First-principles data

CsAlH₂ [Cmcm, No. 63] by hybrid DFT (HSE06) => formation energy -0.23 eV/atom
Sr₄SeTeS₂ [Cmmm, No. 65] by DFT (r2SCAN) => formation energy -2.29 eV/atom
SrPbSe2 [R-3m] by hybrid DFT (HSE06) => formation energy -1.42 eV/atom
RuCu₂ [P-3m1, No. 164] by rSCAN => formation energy 0.20 eV/atom
Cs₂TeF₄Cl₂ [I4/mmm, No. 139] by r²SCAN+D4 => formation energy -2.26 eV/atom
Mo₂GeSi₃ [C2, No. 5] by DFT (LDA) (remark: doubtful: it includes the strain energy of another functional's geometry) => formation energy -0.39 eV/atom
TlIn₄IBr₄ [Imm2, No. 44] by PET-MAD-S 1.6 (machine-learned potential) => formation energy -0.82 eV/atom
Ba₂ZrMnO₆ [Fm-3m, No. 225] by r²SCAN+rVV10 (remark: not the ground state) => formation energy -3.18 eV/atom
SrScAgS3 [Cmcm] by AM05 (remark: doubtful: it includes the strain energy of another functional's geometry) => formation energy -1.45 eV/atom
Ti₃Fe₂Zn [P4/mmm, No. 123] by rMS-RPBEl => formation energy -0.34 eV/atom
BaSrCu₂S₂F₂ [P4mm, No. 99] by PET-MAD-S 1.6 (machine-learned potential) => formation energy -2.32 eV/atom
W₂GeSi₃ [P4/mmm, No. 123] by DFT (LDA) => formation energy -0.31 eV/atom